| Formula | Space group | Functional | Remark | Calculated energy band gap [eV] |
|---|---|---|---|---|
| cubic HfZrIrCo intermetallic | F-43m | PBEsol+DMFT | not the ground state | 0.00 |